First-principles data

r²SCAN gives Ca5MgS6 (C2/m) (remark: doubtful) a CBM effective mass of 0.43 m0.

GGA-PBEsol gives the (10-11) Ti2Ta surface (P6/mmm) (film 9.1 angstroms in thickness) (remark: doubtful: a label or description may not fit the structure that was computed) a WF of 4.55 eV.

HSE gives ordered Sn0.125Ge0.625Si0.25 (Pmm2) a theoretical maximum gap around the Fermi energy of 0.526 eV and a theoretical energy separation between the highest filled and lowest empty states of 0.526 eV.

DFT-LDA gives Y3Ta6ON11 (Cm) (middle dopant–dopant configuration) a density of electronic states g(E) within roughly 0.4 eV on either side of the Fermi level of 0.203 states/eV per atom.

SOGGA gives a (11-20) thin film of ZrAuGa (around 9 Å in thickness) a density of electronic states g(E) within roughly 0.2 eV on either side of the Fermi level of 0.917 states/eV per atom.

GGA-PBEsol predicts that Sc4AuGa3 (Pmm2) has a density of electronic states g(E) within roughly 0.4 eV on either side of the Fermi level of 0.816 states/eV per atom.

HSE predicts that the (110) surface of Y2CuGa (P4/mmm) (4.9 Å film) has a theoretical energy gap of 0.00 eV.

DFT-LDA predicts that the (10-10) Cs2ScCoBr6 surface (P-3m1) (film 6.6 angstroms in thickness) (remark: doubtful: it includes the strain energy of another functional's geometry) has a specific surface energy of 0.17 J/m^2.